DFT results

When the reaction O-H* + MoO2Cl2 → O-MoO2Cl* + HCl at a full inhibitor layer of (diethylamino)trimethylsilane (bound by SiMe3(NEt2) + H* → SiC3H9* + C4H11N; 2.8 per nm²), less one molecule per cell, on amorphous SiO2 with 4.1 OH per nm² (1.45 nm² cell) is calculated with r²SCAN+rVV10 (remark: not checked against measurements; one patch of a glass that a learned potential made; the slab has a lower form), the transition-state energy (relative to the separated reactants) is 0.22 eV, the activation barrier (from the adsorbed state) is 0.78 eV, the reaction energy (from the separated reactants to the adsorbed products) is -0.29 eV and the reaction energy (from the separated reactants to the separated products) is 0.15 eV. We ran harmonic transition-state theory on optB88-vdW//rev-vdW-DF2 on the reaction SiCl3F* → SiCl3* + F* on Si-terminated IrSi(011) (axes b < a < c) (remark: the same calculation in rev-vdW-DF2 missed its lab check on barriers; the path may rise further; only an estimate, as no saddle converged; further bonds break past the saddle) and found that its log10 of the forward rate constant in s⁻¹ (200 °C) is 2.9, its log10 of the forward rate constant in s⁻¹ (300 °C) is 4.5, its log10 of the forward rate constant in s⁻¹ (400 °C) is 5.7, its log10 of the backward rate constant in s⁻¹ (300 °C, per site at unit coverages) is -7.0 and its log10 of the reaction probability per collision from the gas (300 °C) is -7.3. We ran HSE06 on r²SCAN geometries on the (10$\bar{1}$0) Holt-type IDB in gallium nitride (GaN) (P6$_{3}$mc) (after shear displacement parallel to the boundary plane, starting from the ideal structure) (remark: not checked against measurements) and found that its fault energy is 3619 mJ/m². We ran r²SCAN+rVV10 on AlN in the flat-layer P6_3/mmc-type hexagonal structure (planarity imposed), 8.33% of cation sites occupied by Sc (epitaxially strained to the (0001) plane of the wurtzite phase at 0% biaxial strain, single Al$_{44}$Sc$_{4}$N$_{48}$ SQS) and found that its effective coordination number of Al is 3.5, its mean bond length of Al is 1.830 Å, its effective coordination number of Sc is 4.3, its mean bond length of Sc is 2.015 Å, its effective coordination number of N is 3.5 and its mean bond length of N is 1.840 Å. We ran rev-vdW-DF2 on adsorbed SiH on Mo(110) with preadsorbed O at 10.7 atoms/nm² (in-plane cell area 1.12 nm²) (remark: this method missed its lab check on clean surfaces; the layer has a lower arrangement that the search missed) and found that its formation energy (against SiH4(g) and H2(g)) is -1.04 eV and its change in adsorption energy from the clean surface (positive if weaker) is 0.46 eV. We ran r²SCAN-D4//ωB97X-D3(BJ) on the electron-attachment-induced cleavage of vapor-phase SnHF into neutral SnF and the atomic hydrogen anion (remark: not checked against measurements) and found that its thermochemical threshold energy at 0 K is 1.82 eV. We ran PBE0-D3(BJ)//ωB97X-D3(BJ) on the appearance of H⁺ from gaseous RuO$_{2}$H under electron impact (co-products: RuO$_{2}$ + 2 e⁻) (remark: not checked against measurements) and found that its thermochemical threshold energy at 0 K is 16.25 eV. When the aqueous cleavage of the Si-C bond of Si(OH)3-CH2SiH3 (a cluster model of SiC or SiCO) by HF (1 further explicit water, etchant at 1 mol/L, dissociative path) is calculated with r²SCAN-D4/SMD//B3LYP-D4 (remark: this method missed its lab check), the Gibbs energy barrier at 25 °C (largest rise from the reactants or any minimum reached first) is 144.1 kJ/mol and the log10 of the Eyring rate per bond in s⁻¹ (25 °C, 1 mol/L of etchant) is -12.5. We ran DFT (r2SCAN) on Au on Hf's site in monoclinic HfO2 (P21/c) (net spin 1 μB at charge 0 and 0 μB at charge -1) (remark: one charge is never the lowest (negative U); from an extrapolated curve; such values missed their lab check) and found that its relaxation energy (charge 0, from the geometry of charge -1) is 0.93 eV and its Huang Rhys factor (charge 0, from the geometry of charge -1) is 29. When the etch step (*Si)2(*SiH)SiH + H2(g) → (*Si)2SiH2 + *SiH2 (H2 breaking the Si-Si dimer bond) on Si(100)-(2×1), with one H on each dimer atom (1.18 nm² cell) is calculated with r²SCAN+rVV10, the length of the new Si-H bond in the product (shorter of two) is 1.49 Å and the length of the new Si-H bond in the product (longer of two) is 1.49 Å. When an O atom (bonded to 4 In; 3.07 Å from the defect) at an O vacancy holding two H (charge 0; as two H on metals; the missing O was bonded to 4 In; nearest metals In at 2.1 Å, In at 2.2 Å, In at 2.7 Å, In at 3.0 Å and In at 3.5 Å) in amorphous In-Zn oxide (In:Zn = 2:1) is calculated with HSE06 on r²SCAN geometries (remark: such values missed their lab check; a learned potential made the glass; the structure isn't a minimum in HSE06), the quadrupole coupling C_Q of ¹⁷O is -2.47 MHz. We ran transition-state theory on r²SCAN+rVV10 (no better than guessing on published processes) on the initial uptake of MoO2Cl2 after the inhibitor (dimethylamino)trimethylsilane (100 Pa; a full layer wherever it stays) on bare Mo(110) versus bare amorphous Al2O3 (partial pressure of the precursor: 10 Pa) (remark: this method missed its lab check on sticking probabilities; first steps on ideal surfaces, not a film's selectivity; one patch of a glass that a learned potential made; the limits are for a further step that takes 1 s or no time; this approach missed its lab check on selectivity; uptake on Mo(110) may be too high) and found that its lower limit of log10 of the uptake rate on Mo(110) over that on bare Al2O3 (250 °C) is 0.0, its lower limit of log10 of the uptake rate on Mo(110) over that on bare Al2O3 (400 °C) is 2.9, its upper limit of log10 of the uptake rate on Mo(110) over that on bare Al2O3 (250 °C) is 7.0 and its upper limit of log10 of the uptake rate on Mo(110) over that on bare Al2O3 (400 °C) is 9.7. When the (10$\bar{1}$1) facet of titanium silicide (Ti$_{5}$Si$_{3}$) (P6$_{3}$/mcm) (outer planes as cut: Si/Ti/TiSi/Ti at depths of 0.0/0.1/0.4/0.8 Å) is calculated with rev-vdW-DF2 (remark: not checked against measurements), the work function is 3.97 eV. In the lab, Ti5Si3 (P63/mcm) shows a work function of 3.71 eV. When the reaction [C6H6N]* + Ru(cymene)(chd) → [C6H6N]Ru(cymene)* + chd (Ru(cymene)(chd) = (1,3-cyclohexadiene)(p-cymene)ruthenium) at a full inhibitor layer of aniline (bound by aniline → C6H6N* + ½ H2; 1.9 per nm²), less one molecule per cell, on Ru(0001) (clean surface) (A = 1.57 nm² per cell) is calculated with optB88-vdW//r²SCAN+rVV10 (remark: not checked against measurements; the separated products may be too high), the reaction energy (from the separated reactants to the separated products) is -1.01 eV. We ran r²SCAN+rVV10 on a slab model of the orthorhombic Pca21 ZrO$_{2}$ (011) surface (free-standing, 8 cation layers) (NH-for-O substitution on both sides, 1 per side per 38 Å² cell, polar c-axis, sides named by the as-cut polarization direction) (remark: not checked against measurements; the film left that phase as it relaxed, and what it became depends on the search) and found that its spacing between cation layers 1 and 2 (counted from the polarization's positive face) is 1.173 Å, its spacing between cation layers 2 and 3 (counted from the polarization's positive face) is 2.489 Å, its spacing between cation layers 3 and 4 (counted from the polarization's positive face) is 1.288 Å, its spacing between cation layers 4 and 5 (counted from the polarization's positive face) is 2.406 Å, its spacing between cation layers 5 and 6 (counted from the polarization's positive face) is 1.288 Å and its spacing between cation layers 6 and 7 (counted from the polarization's positive face) is 2.489 Å. We ran transition-state theory on r²SCAN+rVV10 on MoO2Br2 adsorbed on a full inhibitor layer of acetic acid (bound by AcOH → C2H3O2* + ½ H2; 5.6 per nm²) on pristine TiN(100) (A = 1.78 nm² per cell) (remark: not checked against measurements; the adsorbed precursor is ionized, so this holds only at about one per cell; with estimated vibrations) and found that its Arrhenius activation energy of molecular desorption (400 °C) is 0.73 eV, its log10 of the prefactor of molecular desorption in s⁻¹ (400 °C) is 17.0, its log10 of the rate constant of molecular desorption in s⁻¹ (250 °C) is 9.9, its log10 of the rate constant of molecular desorption in s⁻¹ (400 °C) is 11.5 and its log10 of the rate constant of molecular desorption in s⁻¹ (550 °C) is 12.5.